Simulation summary

With r²SCAN, we obtain for cubic BaAl₂ in Fd3̄m, No. 227 (remark: doubtful) an average DOS within approximately ±0.2 eV of the Fermi level of 0.444 states/eV per atom. With GGA-PBEsol, we obtain for tetragonal ordered Sr₀.₅Ca₀.₅SnO₃ in P4/mmm, No. 123 a polycrystalline shear modulus in the Voigt-Reuss-Hill approximation of 88.26 GPa, a Young's modulus (Voigt–Reuss–Hill average) of 223.5 GPa, an elastic stiffness coefficient c11 of 311.7 GPa, an elastic stiffness coefficient c12 of 84.29 GPa and an elastic stiffness coefficient c13 of 81.83 GPa.